Calculated properties

1. otherwise H-passivated (110) surface of Si, band of the Si-H stretch of SiH bonded to three Si (2 modes per cell) at the reacting site after the step SiH3Cl(g) → SiH3* + Cl* (at two bonded surface atoms (bare Si and bare Si)), lateral cell size 1.3 nm²: DFT-PBEsol (remark: the product may have lower forms) ω_harm (intensity-weighted mean) 2098 1/cm